1. ordered Hf0.5Zr0.5TaO4 (space group Pm, monoclinic), uniaxial strain ∥ [100]: -4.5%: rev-vdW-DF2 mean density of states in a window of roughly ±0.4 eV centred on E_F 0.391 states/eV per atom
2. AuCrTe2 (space group P-3m1): r2SCAN meta-GGA mean density of states in a window of roughly ±0.4 eV centred on E_F 0.321 states/eV per atom, largest on-site spin moment 3.566 μ_B